- Cu on the Si site at the (110) twin boundary in MnP-type NiSi, replacing Si at the most open boundary site, coverage of one solute atom per 0.68 nm²: r2SCAN meta-GGA (remark: not checked against measurements) segregation energy from a substitutional site in bulk NiSi (negative if bound) -0.03 eV